[r2SCAN] fresnoite (Ba2TiSi2O8): high-frequency dielectric constant ε_∞ (r2SCAN) = 3.16
[r2SCAN] Ca3H4(CN2) (R-3m, #166): high-frequency dielectric constant ε_∞ (r2SCAN) = 3.45
[r2SCAN] RbBO2 (rubidium metaborate) (R-3c, #167): high-frequency dielectric constant ε_∞ (r2SCAN) = 2.39
[r2SCAN] NaBi(CO3)2 (R-3, #148): high-frequency dielectric constant ε_∞ (r2SCAN) = 3.32